First-principles data

Task: estimate the r2SCAN on HSE06 geometries result for a defect pair of Ca at the Ga position and S at the N position in GaN (charge +1, spin 1/2, about Cs symmetry, nucleus: Ga with 4 N at 1.93 to 1.95 Å, 4.64 Å from the atom with the most spin, mean of 2 alike) (remark: the isotropic part lacks core polarization; in a test radical the isotropic part was over 25% off the all-electron value).
Answer: isotropic hyperfine parameter a(⁶⁹Ga) -10.8 MHz and anisotropic part (A∥ − a$_{iso}$)/2 of the ⁶⁹Ga hyperfine interaction 3.27 MHz